Simulation summary

Compound & Space group & System & Method & Remark & Highest Γ-point phonon frequency [cm^-1] \\
\hline
cubic O1 Sc6 Zn2 & Fm$\bar{3}$m, #225 & on the lattice of Mg2Sc6O & r2SCAN & without LO-TO splitting & 354 \\